{"formula": "rhombohedral PaSc2", "sg": "R-3m", "xc": "DFT-r2SCAN", "net magnetization [μB per atom]": 0.00}
{"formula": "triclinic Pt3Cr(SO4)4", "sg": "P-1", "xc": "DFT-HSE06", "calculated band gap E_g [eV]": 3.82}
{"formula": "Ti5Ga3", "sg": "P63/mcm", "xc": "DFT-r2SCAN", "rigidity modulus [GPa]": 87, "modulus of elasticity [GPa]": 211}
{"formula": "hexagonal La2Pt7In12", "sg": "P-6", "xc": "r²SCAN+rVV10", "rigidity modulus [GPa]": 22, "modulus of elasticity [GPa]": 61}